Task: estimate the optB88-vdW result for Nb3W3C5 (space group Cm).
Answer: volume 11.8 Å³ per atom

Task: estimate the PBEsol result for monoclinic Al6Ni2TaTi3 (space group P2/m).
Answer: electronic DOS in a window of about ±0.4 eV centered on the Fermi energy 0.597 states/eV per atom

Task: estimate the LDA result for monoclinic GaAlIn3Sc2YN8 (space group Cm).
Answer: average distance from Y to its 6 nearest neighbors 2.285 Å and average distance from Sc to its 6 nearest neighbors 2.256 Å

Q: What does PBE give for the trigonal AlGaNP (11-20) surface (space group P3m1) (5.2 Å thick film)?
A: The ionization potential (IP) is 5.35 eV.

Task: estimate the PBEsol result for Sn3SiO8 (space group C2/m).
Answer: D_calc 6.444 g/cm3, nearest-neighbor distance averaged over all atoms 1.903 Å, lattice parameter a 9.125 Å, b-axis lattice constant 6.181 Å, c 4.680 Å and cell angle beta (conventional cell) 90.08 deg

Task: estimate the PET-MAD-S 1.6+D3(BJ) (machine-learned potential) result for orthorhombic SiSeS (space group Ima2).
Answer: ΔHf -0.66 eV/atom

Experimentally, NbSe2 (P-6m2) has a = 3.44, c = 25.24 Å (4Ha).
Q: What does r2SCAN+D3(BJ) give for 4Ha-niobium diselenide?
A: The lattice parameter a is 3.458 Å and the c is 25.24 Å.

Task: estimate the PBE+D3(BJ) result for rhombohedral In2SeS (space group R3m).
Answer: calculated band gap 0.44 eV

Task: estimate the PBEsol result for an antimony substitutional (site 1 of 2) in germanium-III (1/24 substitution) (remark: doubtful).
Answer: ΔE_sub 0.43 eV

Q: What does rev-vdW-DF2 give for Nb substituting for Ta in HfTaSe4 (space group P-3m1) (1 in 4)?
A: The lattice parameter a is 3.606 Å, the c is 12.37 Å, the avg. dopant–NN distance (6 neighbors) is 2.638 Å and the lattice volume change on a per-atom basis is -0.025 %.

Q: What does HSE06@PBE give for a neutral phosphorus vacancy in rhombohedral B2NP (space group R3m) (52-atom supercell) (remark: doubtful)?
A: The cell spin magnetic moment is 1 μ_B.

Task: estimate the PBEsol result for orthorhombic InBAlAs3 (space group Imm2).
Answer: lattice parameter a 3.820 Å, b-axis lattice constant 3.846 Å and c 17.19 Å

Task: estimate the r2SCAN+D4 result for an indium-for-calcium substitution in tetragonal Ca2SrF6 (space group I4/mmm) (10% In substitution).
Answer: cell spin magnetic moment 1 μ_B and maximum site-projected spin moment 0.287 μ_B

Q: What does optB88-vdW give for a sheet of BiSbSeTe2 (space group P2/m) (1 layer)?
A: The effective mass of electrons is 0.10 m_0.

Q: What does PBE+D3 give for rhombohedral ZnPO3 (space group R3)?
A: The ΔHf is -1.58 eV/atom.

Q: What does PBE give for the tetragonal MoWN (110) surface (space group I41md) (7.5 Å thick film)?
A: The electronic DOS in a window of about ±0.2 eV centered on the Fermi energy is 0.596 states/eV per atom.

Task: estimate the r²SCAN result for the (11-20) face of rhombohedral NaBiF4 (sodium bismuth fluoride) (space group R-3m) (8.0 Å thick film).
Answer: ionization potential (IP) 6.68 eV

Q: What does LDA give for orthorhombic PtZrSi2 (space group Pmn21) (remark: doubtful: it includes the strain energy of another functional's geometry)?
A: The ΔHf is -0.79 eV/atom.

Task: estimate the SCAN result for monoclinic KSbSe2 (space group P2/c).
Answer: hole conductivity effective mass (directional harmonic mean) 1.376 m_0

Q: What does PBE give for Ta3NbN4 (space group C2)?
A: The polycrystalline longitudinal elastic wave velocity vl is 7.089 km/s, the transverse wave speed cT in a polycrystalline solid is 4.340 km/s and the elastic-constant Debye temperature TD is 642.7 K.

Task: estimate the PBE+D3(BJ) result for a sheet of GaInSe2 (remark: doubtful).
Answer: ionization potential (IP) 6.04 eV

Q: What does AM05 give for V3MoCo4Si4 (space group P-43m) (remark: doubtful: it includes the strain energy of another functional's geometry)?
A: The ΔHf is -0.52 eV/atom.

Task: estimate the PBE result for the orthorhombic TiHfSi4 (110) surface (space group F222) (4.2 Å thick film).
Answer: calculated band gap 0.00 eV

Q: What does SevenNet-0 (machine-learned potential) give for BaSrZrTiO6 (space group Pmm2)?
A: The highest zone-center phonon frequency of the computed cell is 759.2 cm-1.